crystal & symmetry & system & method & remark & result \\
\hline
barium cadmium fluoride Ba$_3$CdF$_8$ & Pm$\bar{3}$m, No. 221 & - & PBEsol & - & hole conductivity effective mass (directional harmonic mean) 3.341 m_e \\
cobalt platinum nickel germanide CoPt$_2$NiGe$_4$ & Pm, No. 6 & ε_[100] = +1.6%, uniaxial & vdW-DF-C09 & - & D(E) averaged from about 0.2 eV below to about 0.2 eV above E$_F$ 0.358 states/eV per atom; strain energy 1.044 meV atom⁻¹; uniaxial stress (+ tensile, − compressive) 1.569 GPa \\
NaTa3O8 & Pmmn & +1.2% uniaxial strain along [010] & PBEsol & doubtful & hole conductivity effective mass (directional harmonic mean) 2.485 m_e \\
ordered W$_{0.5}$Mo$_{0.5}$S$_2$ & P$\bar{6}$m2, No. 187 & applied [1$\bar{1}$00]–[0001] shear of +1.8% & GFN1-xTB (tight binding) & doubtful: it relaxed to a cell whose proportions differ from the given one's by over 8% & average electron effective mass 0.85 m_e \\